Computed values

GaN$_{4}$Sc$_{3}$ in C2/m, no. 12
functional: r2SCAN
lowest Γ-point phonon frequency excluding acoustic modes (imaginary reported as negative): 104.1 cm-1

AgAu$_{4}$In in C2/m, no. 12, uniaxial [001] strain of +1.6%
functional: vdW-DF3-opt1
density of states within about 0.2 eV of the Fermi energy: 0.325 states/eV per atom

Au3NbSe3Te in R3m
functional: LDA
ΔH$_{f}$: -0.1 eV/atom

MgPZn in C2/m, no. 12
functional: PBEsol+D3(BJ)
ΔH$_{f}$: -0.3 eV/atom